Simulation summary

| Formula | Symmetry | Case | Functional | Remark | Result | measured |
|---|---|---|---|---|---|---|
| CaSi3 | I4/mmm | (001) surface, ending in 2 Ca over Ca and, on the other side, ending in Ca over 4 Si | r2SCAN meta-GGA | - | mean specific surface energy 0.91 J/m²; mean tensile surface stress averaged over in-plane directions 0.9 N/m | - |
| monoclinic zirconia | P21/c | missing O atom neighboring Ta on the Zr site | r2SCAN meta-GGA | - | lowest calculated energy vs. the NN pair (charge +3, separation 3.61 Å) 0.04 eV; lowest calculated energy vs. the NN pair (charge +3, separation 3.75 Å) -0.06 eV; lowest calculated energy vs. the NN pair (charge +3, separation 3.96 Å) 0.01 eV; lowest calculated energy vs. the NN pair (charge +3, separation 4.31 Å) -0.08 eV; lowest calculated energy vs. the NN pair (charge +3, separation 4.57 Å) -0.06 eV; lowest calculated energy vs. the NN pair (charge +3, separation 4.81 Å) -0.05 eV | - |
| alpha-quartz GeO2 | P3121 | Hf on Ge's site next to Y on Ge's site | r2SCAN meta-GGA | Hf_Ge–Y_Ge(0) is lower with its parts further apart; Hf_Ge–Y_Ge(-1) is lower with its parts further apart | (0/−1) thermodynamic transition level above the valence band edge 1.36 eV | - |
| (110) type-II clathrate germanium surface | - | terminated by 2 Ge over 3 Ge, from the bulk band edges | HSE06 hybrid DFT | - | ionization energy 5.5 eV | Ge (phase not stated): ionisation energy 4.8 eV (photothreshold) |